Relaxed structures from a DFT study of interstitial C near the interface of amorphous Al2O3 on amorphous InGaZn4O7

They can include metastable forms and reference structures, such as a clean host or a free molecule. Learned potentials proposed many of the starting structures, and made any amorphous part.

A periodic cell (Al104CGa22In22O310Zn88), relaxed in HSE06:
547
Lattice="11 11 0 -11 11 0 0 0 25.5228" pbc="T T T"
O 2.166 11.334 0.009
Zn 3.586 15.416 0.029
Zn 3.395 4.383 0.13
Al 3.611 12.354 0.057
Zn 0.57 1.357 0.179
O -2.474 7.732 0.15
Zn 0.552 12.371 0.191
O 5.539 14.936 0.166
O -2.439 18.792 0.169
Al -0.329 4.591 0.328
O -5.628 15.05 0.288
Zn 2.185 7.02 0.397
Zn -0.519 7.921 0.402
Zn -5.91 8.612 0.369
Zn 5.078 8.639 0.374
Al -0.291 15.621 0.36
Zn 2.245 18 0.382
Zn -0.483 18.902 0.417
Ga -4.35 11.48 0.504
Ga 6.637 11.521 0.495
O -4.028 9.701 0.559
O 7.006 9.756 0.566
In -3.451 5.809 0.662
In -3.44 16.866 0.666
O -7.798 8.85 0.768
O 3.19 8.857 0.78
O -4.992 7.179 1.428
Zn -2.378 13.271 1.447
Zn 8.619 13.313 1.408
O 2.999 16.62 1.427
O 2.928 5.654 1.473
O 5.999 7.243 1.453
O -7.06 12.862 1.658
O 3.965 12.876 1.708
O -0.562 1.567 1.815
O -0.544 12.579 1.85
O -3.224 14.981 2.03
O -3.235 3.997 2.068
O -0.152 4.482 2.115
O 0.842 7.635 2.09
In -3.262 8.45 2.099
In 7.743 8.479 2.109
O -4.161 12.387 2.085
O 6.871 12.38 2.102
O -0.123 15.506 2.133
O 0.87 18.611 2.097
In -5.304 14.229 2.274
In 5.716 14.208 2.275
Zn 4.444 6.533 2.38
Zn 4.457 17.524 2.394
O -2.36 17.598 2.541
Zn 1.305 5.736 2.604
O -2.32 6.614 2.569
Zn -8.634 8.92 2.61
Zn 2.355 8.917 2.625
Zn 1.38 16.718 2.588
Zn -0.27 10.908 2.804
Zn 10.714 10.91 2.79
O -1.48 9.39 2.928
O -1.464 20.37 2.948
O -9.323 10.702 3.026
Ga -7.947 11.98 3.028
O 1.683 10.7 3.059
Ga 3.058 11.972 3.062
Zn 0.33 2.804 3.157
Zn 0.342 13.811 3.173
O 4.843 4.897 3.333
O 4.863 15.878 3.323
Zn -0.546 7.714 3.532
Zn -0.507 18.711 3.539
In -2.064 4.836 3.642
O -7.21 7.927 3.619
O 3.782 7.929 3.629
O -4.056 9.592 3.616
O 6.957 9.6 3.64
In -2.069 15.837 3.626
O 2.18 2.467 3.783
O -6.607 11.036 3.835
O 4.408 11.027 3.849
Zn -4.701 11.66 3.844
O 2.184 13.461 3.808
Zn 6.315 11.656 3.857
Zn -5.714 8.95 4.437
Zn 5.281 8.954 4.439
O 5.557 13.549 4.37
O -5.441 13.556 4.353
O 1.931 5.479 4.464
O 1.961 16.478 4.459
Ga -2.372 10.017 4.576
Ga 8.64 10.017 4.595
O -0.796 3.401 4.69
In 3.41 3.886 4.654
O -0.796 14.416 4.689
In 3.433 14.869 4.656
Zn -5.25 5.723 4.847
O -0.735 11.165 4.789
O 10.272 11.17 4.779
Zn -5.256 16.73 4.848
O 0.9 8.383 4.859
O 0.923 19.392 4.865
O -1.048 6.304 5.039
O -1.043 17.318 5.013
Zn 2.592 7.33 5.082
Zn 2.609 18.33 5.084
Zn -9.987 10.337 5.191
Zn 0.997 10.323 5.229
O -3.427 5.025 5.284
O -3.341 11.428 5.344
O -3.424 16.026 5.273
O 7.674 11.43 5.365
O -4.662 7.378 5.56
O 6.345 7.378 5.566
Zn -6.749 11.485 5.719
Zn 4.261 11.481 5.734
In 0.379 15.845 5.739
In 0.368 4.834 5.755
O -2.083 8.629 5.751
O -2.077 19.635 5.777
Ga -2.886 6.87 5.903
Zn -1.588 12.54 5.94
Zn 9.417 12.549 5.938
Ga -2.88 17.869 5.903
O 4.634 4.639 6.096
O 4.64 15.644 6.099
O 5.083 9.748 6.202
O -5.926 9.752 6.192
O -8.598 11.232 6.206
O 2.408 11.236 6.212
In -4.555 14.228 6.179
In 6.449 14.226 6.19
In -0.275 7.936 6.594
In -0.261 18.949 6.595
O 1.802 3.589 6.675
O 1.802 14.597 6.678
O 3.239 7.737 6.852
Zn -4.379 10.814 6.903
Zn 6.63 10.809 6.916
O 3.245 18.736 6.855
Zn 1.514 1.664 7.043
O -5.634 12.467 7.016
O 5.374 12.464 7.03
Zn 1.516 12.673 7.037
O -2.816 13.459 7.144
O 8.19 13.467 7.15
Zn -5.678 8.145 7.235
Zn 5.322 8.139 7.237
O 0.555 6.168 7.431
O 0.556 17.172 7.419
O 0.729 9.482 7.465
Zn -8.233 9.598 7.451
Zn 2.768 9.595 7.451
O 0.739 20.473 7.494
O -0.303 1.472 7.603
O -0.3 12.479 7.602
O -2.265 6.928 7.724
O -2.267 17.914 7.726
Zn 4.687 5.122 7.982
Zn 4.688 16.125 7.984
Zn 2.324 6.793 8.241
O -4.739 15.052 8.19
O 6.258 15.05 8.199
Zn 2.323 17.796 8.242
O -4.243 9.656 8.441
Ga 1.974 3.838 8.532
O -5.393 6.767 8.539
O 5.602 6.764 8.541
O 6.764 9.654 8.455
Ga 1.972 14.843 8.534
Zn -1.296 2.864 8.554
Zn 0.042 10.835 8.648
Zn -6.761 12.19 8.579
Zn 4.236 12.187 8.584
Zn -1.298 13.867 8.551
Zn 0.037 21.833 8.656
Zn -3.685 5.636 8.838
Zn -4.005 13.376 8.804
Zn 6.995 13.372 8.807
Zn -3.686 16.638 8.834
O -7.164 10.308 8.927
O 3.834 10.306 8.927
O -8.443 13.122 8.895
O 2.559 13.129 8.904
Zn -0.745 5.726 8.97
Zn -0.75 16.73 8.961
O 3.116 5.127 9.118
In -2.682 8.526 9.135
In 8.328 8.52 9.138
O 3.116 16.13 9.122
O -2.206 4.476 9.348
O -2.208 15.476 9.35
O 0.4 4.01 9.426
O 0.399 15.021 9.427
O -1.493 10.128 9.694
O 9.506 10.127 9.706
O 2.364 7.741 9.863
O -5.312 12.411 9.933
O 5.687 12.406 9.938
O 2.365 18.74 9.866
Zn -5.299 10.249 10.09
Zn 5.706 10.245 10.1
O -2.438 13.049 10.08
O 8.563 13.045 10.082
O -0.533 7.122 10.287
O -9.825 10.965 10.262
O 1.173 10.966 10.258
O -0.539 18.124 10.281
O -3.454 7.1 10.414
Zn -5.465 7.283 10.401
Zn 5.536 7.279 10.405
O -3.454 18.098 10.416
In -8.149 9.615 10.694
In 2.852 9.614 10.694
Ga -2.429 11.376 10.818
Ga 8.569 11.375 10.832
In -8.852 12.69 10.981
In 2.145 12.691 10.985
Ga -2.572 3.678 11.113
Ga 1.107 7.259 11.078
Ga -2.574 14.683 11.114
Ga 1.099 18.265 11.075
Zn 3.479 5.101 11.24
O -6.233 8.848 11.243
O 4.766 8.845 11.245
Zn 3.476 16.105 11.236
Zn 0.413 4.397 11.392
Zn -0.214 9.963 11.4
O -3.817 10.386 11.362
O 7.181 10.39 11.38
Ga -5.594 13.472 11.399
Ga 5.408 13.469 11.4
O -4.391 14.892 11.369
O 6.61 14.889 11.36
Zn 0.408 15.406 11.391
Zn -0.212 20.97 11.41
O -7.296 14.177 11.486
O 3.708 14.182 11.508
Zn -2.007 6.957 11.729
Zn -2.011 17.957 11.736
O -1.395 4.928 11.848
O -7.515 11.316 11.823
O 3.483 11.316 11.822
O -6.048 6.145 11.945
O 4.953 6.141 11.95
O -1.399 15.934 11.855
O 1.208 8.814 12.049
O 1.719 5.762 12.057
O 1.714 16.771 12.059
O 1.204 19.814 12.053
O 0.736 2.654 12.161
O -1.204 11.426 12.166
O 9.799 11.43 12.176
O 0.73 13.661 12.16
O -1.583 8.655 12.651
O -1.585 19.651 12.659
Zn -4.526 5.296 12.778
Zn -4.529 16.296 12.795
O -2.535 2.633 12.896
O -2.533 13.635 12.894
Zn 4.736 7.85 12.983
Zn -6.261 7.854 12.979
Zn -3.241 9.589 13.021
Zn 7.75 9.578 13.034
Ga -0.804 1.976 13.132
O -5.367 12.634 13.136
O 5.63 12.628 13.138
Ga -0.808 12.97 13.121
Al -6.878 11.536 13.422
Al 4.116 11.531 13.423
O -2.995 6.236 13.607
O -2.999 17.236 13.624
Zn 0.033 8.577 13.697
Zn 0.029 19.576 13.705
Zn -1.328 5.281 13.799
Zn -1.334 16.281 13.809
O 3.014 7.526 13.887
O 3.017 18.539 13.885
Al 2.016 6.061 14.043
Al 2.018 17.076 14.035
O -4.647 8.329 14.101
O 6.344 8.323 14.107
Ga -3.877 13.418 14.12
Ga 7.12 13.413 14.119
Zn -6.68 14.246 14.113
Zn 4.311 14.248 14.069
Zn 1.574 2.688 14.155
O 2.738 4.421 14.241
O 0.233 6.667 14.229
Zn 1.564 13.696 14.155
O 2.731 15.431 14.232
O -6.763 9.988 14.341
O 4.231 9.983 14.339
O -7.807 12.657 14.296
O 3.184 12.661 14.285
O 6.19 15.061 14.333
O 0.235 17.666 14.251
O 0.2 1.247 14.429
O -0.453 3.734 14.396
O 0.196 12.25 14.422
O -0.46 14.74 14.417
O -4.806 15.062 14.356
O -3.777 10.647 14.604
O 7.216 10.63 14.62
O 1.25 9.631 14.844
O 1.247 20.63 14.849
Al -8.136 8.926 14.949
Al 2.864 8.915 14.948
Al -3.421 7.316 14.966
Al -3.439 18.309 14.987
Al -5.195 9.766 15.247
Al 5.793 9.753 15.26
Al -10.625 11.003 15.57
Al 0.38 11.005 15.558
O -1.94 7.82 15.823
O -3.189 12.89 15.772
O 7.797 12.878 15.772
O -1.274 10.418 15.95
O -1.97 18.824 15.856
O 4.34 5.67 16.029
O 1.813 5.985 15.991
O 9.721 10.422 15.969
Al -2.859 11.181 15.976
Al 8.128 11.171 15.992
Al 5.901 15.769 16.046
O 4.362 16.689 15.991
O 1.851 17.018 15.996
Al -0.235 3.775 16.114
Al 0.187 6.7 16.052
Al -0.232 14.774 16.131
Al 2.98 15.43 16.136
Al -5.099 15.767 16.077
Al 0.212 17.704 16.073
Al 2.954 4.43 16.164
O -4.155 6.366 16.233
O -6.397 14.235 16.18
O 4.596 14.237 16.153
O -4.212 17.372 16.231
O 1.495 3.251 16.271
O 1.501 14.26 16.266
O -0.909 5.417 16.581
O -7.812 8.413 16.593
O 3.193 8.406 16.587
O -5.661 11.165 16.556
O 5.331 11.152 16.558
O -0.868 16.42 16.627
O -4.613 8.9 16.685
O 6.358 8.885 16.705
Al -1.255 8.956 16.946
O -3.611 4.147 16.964
O -3.587 15.155 17
Al -1.268 19.96 16.97
O 0.342 8.178 17.062
O -10.077 11.537 17.07
O 0.903 11.55 17.062
Al -6.154 12.777 17.134
Al 4.849 12.775 17.107
O 0.335 19.19 17.071
O -1.144 2.862 17.238
O -1.153 13.887 17.273
Al 3.529 6.463 17.432
Al 3.503 17.497 17.376
Al 1.621 2.001 17.547
Al -2.478 5.378 17.517
Al 1.626 13.001 17.535
Al -3.034 13.52 17.536
Al 7.967 13.539 17.522
Al -2.414 16.332 17.588
O -3.249 11.014 17.716
O 7.734 10.986 17.732
Al 6.425 7.434 17.796
Al -4.58 7.461 17.784
Al 1.937 8.637 17.825
Al 1.925 19.65 17.834
O 3.293 12.53 17.935
O 3.086 15.727 17.911
O 3.064 4.706 17.955
Al -4.904 10.247 17.964
Al 6.077 10.226 17.977
O -7.71 12.538 17.961
O -4.823 13.341 18.224
O 6.174 13.327 18.202
O -5.981 6.559 18.409
O 5.04 6.524 18.453
O -3.225 6.604 18.573
O 2.443 7.19 18.623
O -1.527 9.388 18.643
O -3.214 17.571 18.572
O 2.412 18.182 18.613
O -1.509 20.431 18.67
O -8.777 10.029 18.844
O 2.233 10.03 18.819
O 1.089 2.933 18.942
O 1.103 13.941 18.929
O -5.034 8.82 19.049
Al -0.809 3.068 19.09
O -1.86 4.553 19.063
O 5.976 8.803 19.079
O -2.21 12.875 19.104
O 8.79 12.885 19.077
Al -0.8 14.045 19.129
Al -2.045 11.106 19.235
Al 8.932 11.129 19.235
Al 3.333 11.337 19.242
O -1.817 15.562 19.156
O -5.903 11.142 19.303
O 5.09 11.118 19.322
Al -7.666 11.332 19.255
Al 2.505 4.181 19.522
Al 2.538 15.184 19.457
Al -5.239 14.091 19.744
Al 5.742 14.083 19.716
O -4.548 4.678 20.033
Al -5.8 5.922 20.044
Al -0.97 8.432 20.002
O 1.117 5.309 20.052
Al -2.821 5.604 20.135
Al 5.187 5.926 20.106
O 0.753 8.398 20.099
O 3.947 14.101 20.078
O -4.54 15.689 20.11
O 1.17 16.268 20.075
O 0.736 19.405 20.148
Al -0.985 19.511 20.062
O -0.311 11.221 20.2
O -7.028 14.108 20.152
Al -2.816 16.633 20.183
Al 2.027 6.955 20.323
O 10.68 11.248 20.27
Al 2.046 17.95 20.325
O -1.592 6.91 20.441
Al -9.811 10.14 20.43
Al 1.185 10.13 20.388
Al -5.966 8.628 20.536
O -3.265 10.715 20.509
O -1.693 18.023 20.47
O 3.548 5.587 20.631
Al 5.032 8.648 20.569
O 7.755 10.802 20.562
O 3.589 16.566 20.618
Al -4.889 11.308 20.832
O -8.541 11.41 20.792
O 2.439 11.419 20.773
O -0.504 3.044 20.931
O -7.683 8.321 20.947
Al 6.101 11.342 20.858
O 3.303 8.345 20.976
O -0.438 13.971 20.965
O -5.138 7.151 21.147
O 5.888 13.06 21.144
O 5.843 7.166 21.202
O -5.051 13.04 21.166
Al 0.509 4.4 21.404
Al 0.645 15.281 21.395
O -1.448 9.095 21.581
O -5.751 9.979 21.62
O -1.469 20.194 21.65
Al -0.261 1.445 21.654
O 5.29 9.99 21.663
Al -0.256 12.341 21.662
Al 4.219 13.645 21.835
Al -6.675 13.62 21.881
O 2.107 3.807 22.02
O -2.667 5.562 22.011
O 2.259 14.707 22.043
O 1.807 6.657 22.132
O -2.61 16.605 22.083
O 1.877 17.649 22.123
Al -1.948 7.285 22.152
Al -2.629 10.276 22.164
Al 8.411 10.495 22.231
Al -1.991 18.367 22.185
O 0.935 10.076 22.328
O -10.032 10.062 22.368
O -1.737 11.866 22.445
Al 3.221 5.351 22.493
O 9.235 12.135 22.518
Al 3.322 16.334 22.491
Al -8.641 11.324 22.58
Al 2.342 11.322 22.566
Al -7.991 8.065 22.723
Al 2.952 8.081 22.744
O -7.033 12.15 22.787
O 3.948 12.153 22.761
O -6.387 15.127 22.821
O 4.733 15.081 22.805
O 1.066 1.62 22.91
O -3.369 7.986 22.913
O 1.059 12.609 22.945
O -0.055 15.854 22.927
O -0.267 4.842 22.951
Al -5.004 7.204 23.036
O 7.608 7.993 23.002
O -4.119 11.064 23.005
O 6.842 11.324 22.999
O -6.76 6.818 23.125
O 4.182 6.841 23.149
Al 5.941 7.275 23.092
O -2.596 14.203 23.228
Al -2.08 4.612 23.341
O -0.574 7.488 23.283
Al -1.782 15.778 23.348
O -0.561 18.48 23.269
Al -0.365 9.3 23.37
Al -5.91 10.51 23.374
Al 5.054 10.588 23.382
O 7.552 14.383 23.388
Al -0.369 20.307 23.372
O -7.719 9.834 23.468
O 3.233 9.865 23.485
Al 7.901 12.668 23.541
Al -2.994 12.332 23.59
C -3.854 14.046 23.552
Al 0.89 17.383 23.637
Al 1.625 3.273 23.735
Al 0.804 6.358 23.66
Al 1.664 14.275 23.778
O -2.013 9.869 23.885
O 8.985 9.957 23.894
Al 6.05 15.227 23.987
O 2.23 5.098 24.084
O -5.251 8.803 24.083
O 5.725 8.902 24.095
Al -5.194 15.379 24.116
O 2.327 16.093 24.068
O -4.422 5.885 24.171
O 1.924 7.878 24.22
O 1.976 18.864 24.202
O -4.545 16.987 24.28
Al -3.323 8.868 24.526
Al 7.698 8.925 24.556
O -8.004 13.747 24.744
O 3.019 13.745 24.782
Al -8.866 9.568 24.978
Al 2.116 9.589 25.01
O 0.385 3.177 25.08
O -1.944 4.735 25.127
O 0.301 9.549 25.079
O -5.934 11.402 25.062
O 5.04 11.437 25.079
O 0.393 14.203 25.094
O -1.886 15.865 25.119
O 0.317 20.516 25.075
O -2.841 12.309 25.332
O 8.011 12.491 25.265
O 0.317 6.164 25.427
O -8.822 11.324 25.443
O 0.391 17.168 25.407
Al -7.371 12.346 25.514
